Q: What does CCSD(T)//ωB97X-D3(BJ) give for the gas-phase reaction MoO2Br2 + Si(NH2)3 → MoO2Br + SiBr(NH2)3 (second reactant: a molecular model of a K centre, which is a threefold Si with an unpaired electron; surface modeled: silicon nitride) (remark: not checked against measurements; the pair has a much lower bound form, so the molecule may stay on the site instead)?
A: The reaction enthalpy at 298 K is -80.2 kJ/mol.

Q: What does PBE0-D3(BJ) give for the gas-phase reaction Si(nBu)(NMe2)3 → SiH(NMe2)3 + C4H8 (C4H8: 1-butene) (remark: not checked against measurements)?
A: The reaction enthalpy at 298 K is 130.1 kJ/mol and the reaction entropy at 298 K and 1 bar is 178 J/(mol K).